DFT results

- pyrochroite Mn(OH)₂: r2SCAN+U+rVV10 E_exf per unit area 37.7 meV Å⁻², exfoliation energy excluding the vdW contribution 22.5 meV Å⁻²
- K2Ge2O3 (space group I213): r2SCAN total magnetic moment per atom 0.00 μ_B/atom
- Cs₂BeSiTe₂Se₂ (space group C2, No. 5): r2SCAN total magnetic moment per atom 0.00 μ_B/atom
- AuGeTeO6 (space group C2): r2SCAN total magnetic moment per atom 0.00 μ_B/atom
- InAs₃O₉ (space group P2₁/c, No. 14): r2SCAN self-trapping energy for holes 1.01 eV, single-particle level of the hole polaron measured from the VBM 2.44 eV
- W₁₀Ge₁₀Si₉ (space group C2/m, No. 12): r2SCAN K0 195 GPa
- MgTiTa2Mo2O12 (space group Cmmm): r2SCAN+rVV10 crystal density 6.79 g/cm3, E_coh per atom 6.66 eV atom⁻¹, electronic DOS g(EF) 0.087 per eV per atom
- Eu3IrC4 (space group C2/m): r2SCAN+rVV10 average volume per atom 17.2 Å³ per atom
- Ni₃Al₂ (space group I4/mmm, No. 139): r2SCAN total magnetic moment per atom 0.00 μ_B/atom
- Mn₃PtO₄(OH)₈ (space group P1̄, No. 2): r2SCAN+rVV10 K0 111 GPa
- Fe4BAs2 (space group I4/mcm): r2SCAN computed electronic band gap 0.00 eV
- GaZr₄N₄ (space group P4mm, No. 99): r2SCAN, with the LDA for the positron defect-free positron lifetime τ_bulk 199 ps
- TlCrGeSeS₃ (space group P1̄, No. 2): r2SCAN maximum on-site magnetic moment 2.67 μB, saturation magnetization 0.00 T, energy of the lowest non-ferromagnetic order relative to the ferromagnetic state -14 meV per magnetic atom
- MnFe₆Al (space group Cmmm, No. 65), (011) surface plane: r2SCAN surface energy 2.35 J/m²
- CaMg₂Mn₂(CN₂)₅ (space group P1̄, No. 2): r2SCAN+rVV10 maximum on-site magnetic moment 4.18 μB, saturation magnetization 0.00 T, energy of the lowest non-ferromagnetic order relative to the ferromagnetic state -34 meV per magnetic atom
- Zn₂ZrTi₃O₁₀ (space group Pbcm, No. 57): r2SCAN total magnetic moment per atom 0.00 μ_B/atom
- AgCu₃Mo₂Te₈ (space group C2, No. 5): r2SCAN formation energy from the elements -0.14 eV atom⁻¹
- Li14Cu12Te13 (space group R3): r2SCAN+rVV10 crystal density 5.73 g/cm3, E_coh per atom 3.32 eV atom⁻¹
- LiZn₄AlSi₆S₆ (space group Cmc2₁, No. 36): PBEsol total magnetic moment per atom 0.00 μ_B/atom
- HgAl₂S₃ (space group P3̄m1, No. 164): r2SCAN total magnetic moment per atom 0.00 μ_B/atom
- GdSb₁₇As₆S₃₆ (space group Pm, No. 6): r2SCAN+rVV10 formation energy from the elements -0.34 eV atom⁻¹
- CaCuGe₂O₆ (space group C2/c, No. 15): r2SCAN+U+rVV10 computed direct band gap 2.27 eV
- CaBi₂O₆ (space group I4/m, No. 87): r2SCAN crystal density 5.80 g/cm3, formation energy with respect to competing phases 120 meV/atom, E_coh per atom 4.02 eV atom⁻¹
- Mo₈Pd₄CN₅ (space group P6̄m2, No. 187): r2SCAN formation energy from the elements -0.32 eV atom⁻¹
- AlS (space group R3m): rev-vdW-DF2 interlayer slip barrier per unit area 1.14 meV Å⁻², sliding energy barrier (higher value if there are two interlayer gaps) 1.14 meV Å⁻²
- BaCa₁₁Si₄Se₁₀ (space group P2₁/m, No. 11): r2SCANh total magnetic moment per atom 0.00 μ_B/atom
- MnTi2O6 (space group Pnnm), neutral O vacancy: r2SCAN total magnetic moment difference (cell with one vacancy minus perfect cell) 2 μB
- Zn₄Be₃H₄Te₅ (space group P1, No. 1): G0W0 with spin-orbit coupling computed electronic band gap 2.92 eV
- Ca3La2Sb3O14 (space group C2/m): r2SCAN K0 141 GPa
- FeIr₂Be (space group Fm3̄m, No. 225), neutral V_Fe, Fe-rich: r2SCAN ΔEf 2.69 eV
- RbTaTeO6 (space group P4122): r2SCAN total magnetic moment per atom 0.00 μ_B/atom
- SnGeO₂F₄ (space group P2₁/c, No. 14): G0W0@r2SCAN computed Eg^G₀W₀ 5.08 eV